DFT results

At the HSE06 ΔSCF on r2SCAN+rVV10 geometries level, a C atom (bonded to H, O and 2 C; one of 4 alike) of intact adsorbed Hf(OiPr)4 on HfO2(-111) (monoclinic, hydroxylated, 2.3 terminal OH nm⁻² + 2.3 bridging OH nm⁻²) (coverage = 0.57/nm2) (remark: its lab check passed, but had no case like this) shows a C 1s BE (vs. E_vac of the adsorbate-free surface, one-point calibration to experiment) of 291.47 eV. According to HSE06 ΔSCF on r2SCAN+rVV10 geometries, a C atom (bonded to 3 H and C; one of 2 alike) of intact adsorbed acetylacetone (enol) on bare Si(111), with adatoms and rest atoms (2×2) (coverage = 0.65/nm2) (remark: the real surface's full reconstruction is left out; at best metastable, as a reacted form is lower) has a C 1s BE (vs. E_vac of the adsorbate-free surface, one-point calibration to experiment) of 289.30 eV.